Simulation summary

- pair of neutral Cl and Ag atoms in vacuum, lowest-lying state found, central collision (b = 0), energy in the centre-of-mass frame: scalar-relativistic CCSD(T) (remark: not checked against measurements) distance of closest approach (at 1 eV) 1.735 Å, distance of closest approach (at 3 eV) 1.660 Å, distance of closest approach (at 10 eV) 1.501 Å, distance of closest approach (at 30 eV) 1.286 Å, distance of closest approach (at 100 eV) 1.021 Å, distance of closest approach (at 300 eV) 0.800 Å
- pair of neutral Sb and Pt atoms in vacuum, lowest-lying state found, central collision (b = 0), energy in the centre-of-mass frame: scalar-relativistic LDA (remark: not checked against measurements) distance of closest approach (at 300 eV) 1.011 Å, distance of closest approach (at 1000 eV) 0.760 Å, distance of closest approach (at 3000 eV) 0.560 Å
- an isolated pair of neutral Na and Re atoms, lowest electronic state found, head-on collision, by centre-of-mass energy: scalar-relativistic CCSD(T) (remark: not checked against measurements) distance of closest approach (at 300 eV) 0.745 Å, distance of closest approach (at 1000 eV) 0.529 Å, distance of closest approach (at 3000 eV) 0.364 Å
- an isolated pair of neutral Na and Pb atoms, lowest electronic state found, head-on collision, by centre-of-mass energy: scalar-relativistic Hartree-Fock (remark: not checked against measurements) distance of closest approach (at 300 eV) 0.794 Å, distance of closest approach (at 1000 eV) 0.554 Å, distance of closest approach (at 3000 eV) 0.3812 Å
- an isolated pair of neutral Rb and Pt atoms, lowest electronic state found, head-on collision, by centre-of-mass energy: scalar-relativistic CCSD(T) (remark: not checked against measurements; lacks spin-orbit coupling, which matters here) distance of closest approach (at 1 eV) 1.929 Å, distance of closest approach (at 3 eV) 1.830 Å, distance of closest approach (at 10 eV) 1.651 Å, distance of closest approach (at 30 eV) 1.441 Å, distance of closest approach (at 100 eV) 1.183 Å
- pair of neutral K and I atoms in vacuum, lowest-lying state found, central collision (b = 0), energy in the centre-of-mass frame: scalar-relativistic CCSD(T) (remark: not checked against measurements) distance of closest approach (at 1 eV) 2.170 Å, distance of closest approach (at 3 eV) 2.062 Å, distance of closest approach (at 10 eV) 1.830 Å, distance of closest approach (at 30 eV) 1.515 Å, distance of closest approach (at 100 eV) 1.174 Å, distance of closest approach (at 300 eV) 0.871 Å
- pair of neutral Se and Re atoms in vacuum, lowest-lying state found, central collision (b = 0), energy in the centre-of-mass frame: scalar-relativistic PBE0 (remark: not checked against measurements) distance of closest approach (at 1000 eV) 0.676 Å, distance of closest approach (at 3000 eV) 0.501 Å
- an isolated pair of neutral Na and W atoms, lowest electronic state found, head-on collision, by centre-of-mass energy: scalar-relativistic Hartree-Fock (remark: not checked against measurements; lacks spin-orbit coupling, which matters here) distance of closest approach (at 1 eV) 2.344 Å, distance of closest approach (at 3 eV) 2.007 Å, distance of closest approach (at 10 eV) 1.617 Å, distance of closest approach (at 30 eV) 1.306 Å, distance of closest approach (at 100 eV) 0.999 Å
- H–H pair (neutral atoms, isolated), lowest-lying state found, central collision (b = 0), energy in the centre-of-mass frame: scalar-relativistic ωB97M-V (remark: not checked against measurements) distance of closest approach (at 1 eV) 0.3902 Å, distance of closest approach (at 3 eV) 0.3572 Å, distance of closest approach (at 10 eV) 0.2844 Å, distance of closest approach (at 30 eV) 0.1916 Å, distance of closest approach (at 100 eV) 0.0963 Å
- pair of neutral Ni and Lu atoms in vacuum, lowest-lying state found, central collision (b = 0), energy in the centre-of-mass frame: scalar-relativistic r2SCAN (remark: not checked against measurements) distance of closest approach (at 1 eV) 1.651 Å, distance of closest approach (at 3 eV) 1.582 Å, distance of closest approach (at 10 eV) 1.444 Å, distance of closest approach (at 30 eV) 1.268 Å, distance of closest approach (at 100 eV) 1.045 Å, distance of closest approach (at 300 eV) 0.841 Å
- pair of neutral Si and Fe atoms in vacuum, lowest-lying state found, central collision (b = 0), energy in the centre-of-mass frame: scalar-relativistic LDA (remark: not checked against measurements) distance of closest approach (at 1000 eV) 0.4485 Å, distance of closest approach (at 3000 eV) 0.2969 Å
- pair of neutral Na and Sr atoms in vacuum, lowest-lying state found, central collision (b = 0), energy in the centre-of-mass frame: scalar-relativistic PBE0 (remark: not checked against measurements) distance of closest approach (at 1 eV) 2.606 Å, distance of closest approach (at 3 eV) 2.122 Å, distance of closest approach (at 10 eV) 1.640 Å, distance of closest approach (at 30 eV) 1.301 Å, distance of closest approach (at 100 eV) 0.950 Å, distance of closest approach (at 300 eV) 0.700 Å
- pair of neutral Mn and Pd atoms in vacuum, lowest-lying state found, central collision (b = 0), energy in the centre-of-mass frame: scalar-relativistic ωB97M-V (remark: not checked against measurements) distance of closest approach (at 1000 eV) 0.602 Å, distance of closest approach (at 3000 eV) 0.4227 Å
- pair of neutral Cr and Rh atoms in vacuum, lowest-lying state found, central collision (b = 0), energy in the centre-of-mass frame: scalar-relativistic Hartree-Fock (remark: not checked against measurements) distance of closest approach (at 3000 eV) 0.4161 Å
- an isolated pair of neutral Ba and Pb atoms, lowest electronic state found, head-on collision, by centre-of-mass energy: scalar-relativistic Hartree-Fock (remark: not checked against measurements) distance of closest approach (at 300 eV) 1.068 Å, distance of closest approach (at 1000 eV) 0.798 Å, distance of closest approach (at 3000 eV) 0.584 Å
- pair of neutral Si and W atoms in vacuum, lowest-lying state found, central collision (b = 0), energy in the centre-of-mass frame: scalar-relativistic r2SCAN (remark: not checked against measurements; lacks spin-orbit coupling, which matters here) distance of closest approach (at 1 eV) 1.750 Å, distance of closest approach (at 3 eV) 1.673 Å, distance of closest approach (at 10 eV) 1.511 Å, distance of closest approach (at 30 eV) 1.299 Å, distance of closest approach (at 100 eV) 1.035 Å
- pair of neutral F and Cs atoms in vacuum, lowest-lying state found, central collision (b = 0), energy in the centre-of-mass frame: scalar-relativistic Hartree-Fock (remark: not checked against measurements) distance of closest approach (at 1 eV) 1.699 Å, distance of closest approach (at 3 eV) 1.608 Å, distance of closest approach (at 10 eV) 1.418 Å, distance of closest approach (at 30 eV) 1.199 Å, distance of closest approach (at 100 eV) 0.958 Å, distance of closest approach (at 300 eV) 0.731 Å
- pair of neutral K and Lu atoms in vacuum, lowest-lying state found, central collision (b = 0), energy in the centre-of-mass frame: scalar-relativistic r2SCAN (remark: not checked against measurements) distance of closest approach (at 1 eV) 2.437 Å, distance of closest approach (at 3 eV) 2.107 Å, distance of closest approach (at 10 eV) 1.730 Å, distance of closest approach (at 30 eV) 1.403 Å, distance of closest approach (at 100 eV) 1.081 Å, distance of closest approach (at 300 eV) 0.831 Å
- pair of neutral C and Cd atoms in vacuum, lowest-lying state found, central collision (b = 0), energy in the centre-of-mass frame: scalar-relativistic Hartree-Fock (remark: not checked against measurements) distance of closest approach (at 1 eV) 1.773 Å, distance of closest approach (at 3 eV) 1.624 Å, distance of closest approach (at 10 eV) 1.385 Å, distance of closest approach (at 30 eV) 1.111 Å, distance of closest approach (at 100 eV) 0.834 Å, distance of closest approach (at 300 eV) 0.626 Å
- pair of neutral Ti and Mo atoms in vacuum, lowest-lying state found, central collision (b = 0), energy in the centre-of-mass frame: scalar-relativistic LDA (remark: not checked against measurements) distance of closest approach (at 1 eV) 1.474 Å, distance of closest approach (at 3 eV) 1.435 Å, distance of closest approach (at 10 eV) 1.343 Å, distance of closest approach (at 30 eV) 1.201 Å, distance of closest approach (at 100 eV) 0.994 Å, distance of closest approach (at 300 eV) 0.796 Å
- an isolated pair of neutral Te and Pb atoms, lowest electronic state found, head-on collision, by centre-of-mass energy: scalar-relativistic LDA (remark: not checked against measurements; lacks spin-orbit coupling, which matters here) distance of closest approach (at 1 eV) 1.980 Å, distance of closest approach (at 3 eV) 1.919 Å, distance of closest approach (at 10 eV) 1.777 Å, distance of closest approach (at 30 eV) 1.568 Å, distance of closest approach (at 100 eV) 1.294 Å
- pair of neutral He and Al atoms in vacuum, lowest-lying state found, central collision (b = 0), energy in the centre-of-mass frame: scalar-relativistic PBE0 (remark: not checked against measurements) distance of closest approach (at 1 eV) 1.679 Å, distance of closest approach (at 3 eV) 1.312 Å, distance of closest approach (at 10 eV) 1.004 Å, distance of closest approach (at 30 eV) 0.764 Å, distance of closest approach (at 100 eV) 0.515 Å, distance of closest approach (at 300 eV) 0.3009 Å
- pair of neutral Ar and Fe atoms in vacuum, lowest-lying state found, central collision (b = 0), energy in the centre-of-mass frame: scalar-relativistic CCSD(T) (remark: not checked against measurements) distance of closest approach (at 3 eV) 1.844 Å, distance of closest approach (at 30 eV) 1.211 Å, distance of closest approach (at 100 eV) 0.909 Å, distance of closest approach (at 300 eV) 0.694 Å, distance of closest approach (at 1000 eV) 0.4838 Å, distance of closest approach (at 3000 eV) 0.3242 Å
- pair of neutral Zn and La atoms in vacuum, lowest-lying state found, central collision (b = 0), energy in the centre-of-mass frame: scalar-relativistic MP2 (remark: not checked against measurements) distance of closest approach (at 10 eV) 1.726 Å, distance of closest approach (at 30 eV) 1.428 Å, distance of closest approach (at 100 eV) 1.125 Å, distance of closest approach (at 300 eV) 0.884 Å, distance of closest approach (at 1000 eV) 0.651 Å, distance of closest approach (at 3000 eV) 0.4635 Å
- pair of neutral Ca and Br atoms in vacuum, lowest-lying state found, central collision (b = 0), energy in the centre-of-mass frame: scalar-relativistic PBE0 (remark: not checked against measurements) distance of closest approach (at 1000 eV) 0.540 Å, distance of closest approach (at 3000 eV) 0.3711 Å
- pair of neutral Cl and Ta atoms in vacuum, lowest-lying state found, central collision (b = 0), energy in the centre-of-mass frame: scalar-relativistic CCSD(T) (remark: not checked against measurements; lacks spin-orbit coupling, which matters here) distance of closest approach (at 10 eV) 1.524 Å, distance of closest approach (at 30 eV) 1.326 Å, distance of closest approach (at 100 eV) 1.061 Å
- pair of neutral S and I atoms in vacuum, lowest-lying state found, central collision (b = 0), energy in the centre-of-mass frame: scalar-relativistic PBE0 (remark: not checked against measurements) distance of closest approach (at 1000 eV) 0.583 Å, distance of closest approach (at 3000 eV) 0.3911 Å
- pair of neutral Rb and Ag atoms in vacuum, lowest-lying state found, central collision (b = 0), energy in the centre-of-mass frame: scalar-relativistic r2SCAN (remark: not checked against measurements) distance of closest approach (at 1000 eV) 0.671 Å, distance of closest approach (at 3000 eV) 0.4742 Å
- pair of neutral Be and Ti atoms in vacuum, lowest-lying state found, central collision (b = 0), energy in the centre-of-mass frame: scalar-relativistic CCSD(T) (remark: not checked against measurements) distance of closest approach (at 1 eV) 1.907 Å, distance of closest approach (at 3 eV) 1.560 Å, distance of closest approach (at 10 eV) 1.164 Å, distance of closest approach (at 30 eV) 0.919 Å, distance of closest approach (at 100 eV) 0.680 Å, distance of closest approach (at 300 eV) 0.4601 Å
- pair of neutral Cd and Tl atoms in vacuum, lowest-lying state found, central collision (b = 0), energy in the centre-of-mass frame: scalar-relativistic LDA (remark: not checked against measurements; lacks spin-orbit coupling, which matters here) distance of closest approach (at 1 eV) 2.220 Å, distance of closest approach (at 3 eV) 2.052 Å, distance of closest approach (at 10 eV) 1.809 Å, distance of closest approach (at 30 eV) 1.561 Å, distance of closest approach (at 100 eV) 1.279 Å
- pair of neutral Ga and Cs atoms in vacuum, lowest-lying state found, central collision (b = 0), energy in the centre-of-mass frame: scalar-relativistic Hartree-Fock (remark: not checked against measurements) distance of closest approach (at 1 eV) 2.582 Å, distance of closest approach (at 3 eV) 2.259 Å, distance of closest approach (at 10 eV) 1.861 Å, distance of closest approach (at 30 eV) 1.514 Å, distance of closest approach (at 100 eV) 1.168 Å, distance of closest approach (at 300 eV) 0.905 Å
- pair of neutral K and Ir atoms in vacuum, lowest-lying state found, central collision (b = 0), energy in the centre-of-mass frame: scalar-relativistic r2SCAN (remark: not checked against measurements; lacks spin-orbit coupling, which matters here) distance of closest approach (at 1 eV) 1.876 Å, distance of closest approach (at 3 eV) 1.742 Å, distance of closest approach (at 10 eV) 1.537 Å, distance of closest approach (at 30 eV) 1.325 Å, distance of closest approach (at 100 eV) 1.070 Å